Calculated properties

[DFT (PBE)] CaSnO₂S [P4/mmm]: C44 = 33.79 GPa, isotropic Poisson ratio (VRH) = 0.258, longitudinal sound velocity vl (polycrystalline) = 6.280 km/s, polycrystalline transverse sound velocity = 3.587 km/s, Debye temperature (elastic) = 461.1 K
[DFT (PBEsol)] WMoN₂ [P6₃/mmc]: unit-cell parameter a = 2.831 Å, lattice constant c = 11.43 Å, theoretical density = 12.88 g/cm3, average nearest-neighbour interatomic distance = 2.159 Å, d_min(W–first shell) = 2.196 Å, largest W–ligand distance in the first coordination shell = 2.196 Å
[MS2] sulfur [C2/m]: Fermi velocity averaged over the Fermi surface = 4.529 10⁵ m/s
[DFT (PBEsol)] InGa2N3 [I-4m2], +2% biaxial strain in the (001) plane: mean atomic volume = 12.8 A^3/atom
[SevenNet-0 (machine-learned potential)] NaAg4As2 [R-3m]: incompressibility = 38 GPa
[DFT (PBEsol)] BC₂O [Pmm2], on the lattice of BC2N: density of electronic states g(E) within roughly 0.2 eV on either side of the Fermi level = 0.198 states/eV per atom, Fermi velocity averaged over the Fermi surface = 6.032 10⁵ m/s
[DFT (PBE)] Co₃NiCu₂ [Cm], +1% uniaxial strain along [010]: largest Co–ligand distance in the first coordination shell = 2.589 Å, mean transverse normal strain = -0.309 %
[GFN1-xTB (tight binding)] TaNb₃Se₈ [P2/m], -0.75% uniaxial strain along [100]: mean atomic volume = 18.5 A^3/atom
[PBE0] RuSe2 [Pnnm], -2.4% uniaxial strain along [010], other dimensions held: calculated energy gap = 2.07 eV [experiment: unstrained RuSe2 (Pa-3): band gap 0.9 eV]
[HSEsol] Tl₂VCS [P-6m2]: magnetization M = 0.20 μB per atom
[HSE06@PBE] BaSrMg₄Bi₄ [P-3m1], +2.4% uniaxial strain along [1-100]: calculated energy gap = 0.89 eV
[DFT (PBEsol)] tungsten disulfide [Fd-3m]: formation energy from the elements = -0.52 eV/atom [experiment: WS2 (C7, P63/mmc): formation enthalpy -259.4 kJ/mol (298.15 K)]